First-principles data

HISS + one-dimensional multiphonon theory with HSE06 coupling run on rhombohedral LaAlO3 (R-3c, no. 167), Sb_Al, net magnetization 1 μB (q = +1), 0 μB (q = 0) (remark: one charge is never the lowest (negative U); other routes probably dominate; such values missed their lab check badly, and real capture can be far faster) finished: direct MPE electron capture cross section at 300 K (initial charge +1) = 6.9e-18 cm²
r2SCAN+rVV10 run on bare molybdenum (110) substrate, band of the in-plane vibration of H bonded to three Mo (the highest in wavenumber of 3 such; one mode per cell) at the reacting site after the step SiH3* → SiH2* + H* (earlier: SiH4 dissociates at its bond to H), cell area 1.1 nm² (remark: such values missed their lab check in r2SCAN+rVV10; the product may have lower forms) finished: band position (harmonic approximation) = 919 cm^-1, ν̃_harm with H replaced by ²H = 652 cm^-1
rev-vdW-DF2 run on decomposition of surface-bound RhF6 to surface-bound RhF5 and F on Rh(111) with 9.9 coadsorbed H atoms per nm², surface cell area 1.01 nm² (remark: this method missed its lab check on clean surfaces' barriers; any barrier to entering the layer is left out) finished: transition-state energy relative to the gas-phase reactant = -3.25 eV
rev-vdW-DF2 run on a single Ti adatom on bare monoclinic HfO2(-111), unreacted with the surface (remark: the same calculation in r2SCAN+rVV10 missed its lab check; rests on an intact structure that is metastable against reacting with the surface) finished: binding energy relative to the free atom (positive = bound) = 2.89 eV
hybrid DFT (HSE06) run on m-ZrO2, nearest-neighbor Nb_Zr–F_O pair, charge +1, spin 1/2, on the O site with 3 Zr at a mean 2.09 Å, about C1 symmetry, nucleus: O with 1 Nb at 2.14 Å and 3 Zr at 2.16 to 2.28 Å, 2.14 Å from the atom with the most spin finished: smallest-magnitude principal value of the ¹⁷O hyperfine tensor = 3.35 MHz, ¹⁷O principal hyperfine coupling constant (middle by magnitude) = 5.39 MHz, principal component of A(¹⁷O) with the largest absolute value = -8.75 MHz, A_iso^core(¹⁷O) = 1.72 MHz
harmonic transition-state theory on optB88-vdW//rev-vdW-DF2 run on decomposition of surface-bound HCHO to surface-bound CH2 and O on Ir(111) with 2.9 coadsorbed PF3 per nm², surface cell area 1.03 nm² (remark: the same calculation in rev-vdW-DF2 missed its lab check on clean surfaces' barriers) finished: log10 of the forward rate constant in s⁻¹ at 200 °C = 3.2, log10 of the forward rate constant in s⁻¹ at 300 °C = 5.0, log10 of the forward rate constant in s⁻¹ at 400 °C = 6.2
DFT (r2SCAN) run on amorphous gallium zinc oxide with an atomic Ga:Zn ratio of 5:1, Ga atom (bonded to 4 O; 3.88 Å from the defect) at interstitial H (charge +1; as a hydroxyl; nearest metals Ga at 2.3 Å, Zn at 2.4 Å, Zn at 2.8 Å, Ga at 3.0 Å and Ga at 3.3 Å) (remark: not checked against measurements; a learned potential made the glass; without the cell's charged background, about 0.2 eV higher per unit of positive charge; with the core hole its sign may differ) finished: Ga 1s BE shift (initial state only) vs. mean Ga BE of the defect-free film = -0.23 eV, initial-state Ga 1s core-level binding energy shift relative to the same atom in the defect-free structure = 0.11 eV
RPBE//r2SCAN+rVV10 run on AlN(10-10), with one NH2 on each top Al and one H on each top N, etch step *Al + *NH2 + HCl(g) + H2O(g) → *Al-Cl + H2O(g) + NH3(g) (HCl turning NH2 into NH3, with H2O as the proton's relay), 0.93 nm² cell (remark: not checked against measurements) finished: energy of reaction for infinitely separated reactants and products = -0.87 eV, energy of reaction for the most favourable site examined, with reactants and products at infinite separation = -0.97 eV, energy of the adsorbed products relative to the separated reactants = -0.94 eV, energy cost of releasing both volatile products from the surface into the gas phase = 0.07 eV
binary-encounter-Bethe (BEB) theory on G0W0 levels//ωB97X-D3(BJ) run on gaseous Co(acac)2, name: bis(acetylacetonato)cobalt (remark: not checked against measurements) finished: ionization rate constant K_iz for Maxwellian electrons at T_e = 2 eV = 9.1e-16 m³/s, ionization rate constant K_iz for Maxwellian electrons at T_e = 3 eV = 6.7e-15 m³/s, ionization rate constant K_iz for Maxwellian electrons at T_e = 5 eV = 4.2e-14 m³/s, ionization rate constant K_iz for Maxwellian electrons at T_e = 10 eV = 2.2e-13 m³/s
r2SCAN ΔSCF on r2SCAN+rVV10 geometries run on bare Cu(100) slab, O atom (in CO; bonded to C) of reacted Mo(CO)6 (split into C5MoO5 (on Cu) and CO (on Cu)), adsorption density 0.99 nm⁻² (remark: not checked against measurements; other products may be lower) finished: core-level shift (CLS) of O 1s, after addition of the surface's pre-adsorption work function, with respect to O bound to C in the free hexacarbonylmolybdenum(0) molecule = -4.44 eV, initial-state part of the O 1s shift (relative to O bonded to C in gaseous hexacarbonylmolybdenum, after adding the adsorbate-free surface's work function) = -0.95 eV, final-state (screening) part of the O 1s shift (relative to O bonded to C in gaseous hexacarbonylmolybdenum, after adding the adsorbate-free surface's work function) = -3.49 eV
r2SCAN with HSE06 band edges run on MgZnO2 (Pmc21), C on Zn's site, an ordered alloy, with the pure elements as reservoirs (remark: not checked against measurements) finished: formation energy ΔE_f with the Fermi level at the center of the bandgap = 3.11 eV, q minimizing the formation energy E_f(q) at E_F = E_g/2 above the VBM = 2 e
DD-PBE0 on HSE06 geometries run on rutile SnO2, nearest-neighbor V_O–Zn_Sn pair, charge +1, spin 1/2, about Cs symmetry, nucleus: Sn with 6 O at 2.04 to 2.08 Å, 4.77 Å from the atom with the most spin, mean of 2 alike finished: net unpaired spin inside the atomic Voronoi polyhedron = 0.000 electrons
LAK on r2SCAN geometries run on heavily selenium-doped In2O3 (Ia-3) with 4.17% oxygen-site substitution (1.9×10²¹ cm⁻³), periodic dopants in charge state q = 0, undoped lattice parameters from r2SCAN, w/o SOC (remark: not checked against measurements) finished: calculated mean energy of the lowest dopant-induced gap band relative to the valence-band maximum = 0.32 eV, calculated lower edge of the lowest in-gap impurity band relative to the VBM = 0.13 eV, calculated upper edge of the lowest in-gap impurity band above the VBM = 0.48 eV, occupation of the lowest impurity band in the band gap = 100 %, selenium share of the lowest impurity-derived band in the band gap = 25 %, Se-neighbor fraction of the lowest IB in the gap = 9 %
r2SCAN+rVV10 run on La-doped polar orthorhombic HfO2 (Pca2₁) with La on 6.25% of cation sites and charge-compensating vacancies on 1.56% of O sites, (001) film, ε_xx = ε_yy = -2%, single SQS cell (Hf30La2O63) finished: ⟨δ_polar⟩ of the anions from fluorite sites = 0.293 Å
PBE0-D3(BJ)/SMD//B3LYP-D4 run on Si-N bond breaking by acid hydrolysis (H3O⁺ in water, Si3N4 cluster model SiF3-NHSiH3), 1 further explicit water, etchant at 1 mol/L, associative path (remark: this method missed its lab check; with so few waters the barrier may be far off; ωB97M-V's Si-N barriers are far below those from measured etch rates) finished: free energy of activation ΔG_act (25 °C, max. rise from reactants or any prior minimum) = 55.3 kJ mol⁻¹, log10 of the per-bond transition state theory rate in s⁻¹ at 25 °C in 1 M etchant = 3.1
DFT (r2SCAN) run on Ru (Fm-3m, no. 225), tensile axis ∥ [110], all other σ_ij = 0 (remark: this method missed its lab check; in r2SCAN an instability sets in before the peak) finished: ideal strength in tension (first peak of the true stress vs. strain curve) = 39.9 GPa, ratio of theoretical strength to Young's modulus (σ_th/E) = 0.078
DFT (r2SCAN) run on Pd2Si (P-62m, no. 189), Sb_Si, most favorable crystallographically distinct site (remark: not checked against measurements) finished: Sb impurity formation energy, referenced to bulk Sb and bulk Si = 0.75 eV
ωB97M-V/SMD//B3LYP-D4 run on third transition state (TS3) in the aqueous cleavage of the Si-Si bond of SiH2(SiH3)-SiH3, a cluster model of silicon, by HF2⁻, no further explicit waters, etchant at 1 mol/L, associative path; at this point: H transfer finished: Wiberg bond order between the central Si and the leaving Si = 0.07, IAO charge on the central Si atom = 0.89 e, IAO partial charge of the leaving silicon atom = -0.07 e
HSE06 ΔSCF on r2SCAN+rVV10 geometries run on α-cristobalite SiO2(101) with 4.9 Si-H per nm², O atom (in HO2; bonded to O, and to Si of the surface) of reacted O2 (turned into HO2 (with H from the slab, on Si)), coverage 0.61 per nm² (remark: not checked against measurements; other products may be lower; less sure, as electrons probably drifted into a level that the hole pulls down) finished: O 1s XPS peak shift in binding energy, referenced to O with 2 bonded H neighbours in H2O vapour = -0.84 eV
r2SCAN+rVV10 on rescaled r2SCAN geometries run on Ta2C (P-3m1, no. 164), Cl trapped at a vacancy of Ta (remark: not checked against measurements; the lowest interstitial has a host atom off its site, which may take a high barrier to reach; in the undisturbed crystal it would dissolve less, bind to vacancies more strongly and perhaps move faster) finished: base-10 logarithm of the number of vacancies per host atom needed to bind half of the chlorine atoms at 100 °C = -81.6, base-10 logarithm of the number of vacancies per host atom needed to bind half of the chlorine atoms at 400 °C = -45.0, base-10 logarithm of the number of vacancies per host atom needed to bind half of the chlorine atoms at 800 °C = -28.1
RPBE//rev-vdW-DF2 run on surface reaction ZnF(ads) + H(ads) → Zn(ads) + HF(ads) on Pt(111) (remark: the path's real top is probably higher; only an estimate, as no saddle converged; the top lies below the separated reactants or products) finished: ΔE‡ from the separately adsorbed reactants = 0.59 eV
RPBE//rev-vdW-DF2 run on dissociation of adsorbed SiH3Cl into adsorbed SiH3 and adsorbed Cl on the Si-terminated (011) surface of PtSi (b < a < c setting) precovered with 15.8 Si per nm², surface cell area 1.58 nm² (remark: the search may have missed a lower arrangement of the layer; the reactant is unbound in this method, so this means little) finished: transition-state energy relative to the adsorbed reactant = 0.50 eV
DFT (r2SCAN) run on gallium vacancy near the heterointerface of pseudomorphic Al0.25Ga0.75N grown on GaN(0001), 4.2 Å into the GaN from interface 2, the N face, (000-1), of GaN against Al0.25Ga0.75N, at a site bonded to 4 N, Fermi level at the VBM of GaN, against α-Ga (remark: one site in one model; the defect moves or rebonds away from this site; includes a wider rearrangement of the stack; not checked against measurements) finished: ΔH_f (q = +3) = 7.10 eV
hybrid DFT (HSE06) run on bixbyite In2O3, nearest-neighbor V_In–Sn_In pair, 6-fold O-coordinated In site (mean distance 2.18 Å) and 6-fold O-coordinated In site (mean distance 2.19 Å), total magnetic moment 2 μB for q = +2 and 1 μB for q = +1 (remark: such values missed their lab check) finished: lattice relaxation energy in charge state +2, starting from the relaxed structure of charge state +1 = 0.84 eV, Huang–Rhys factor S for relaxation in charge state +2 from the geometry of charge state +1 = 26, effective harmonic phonon energy of the q = +2 potential energy curve in the +2/+1 configuration coordinate diagram = 27 meV, lattice relaxation energy in charge state +1, starting from the relaxed structure of charge state +2 = 1.09 eV, Huang–Rhys factor S for relaxation in charge state +1 from the geometry of charge state +2 = 31, effective harmonic phonon energy of the q = +1 potential energy curve in the +2/+1 configuration coordinate diagram = 31 meV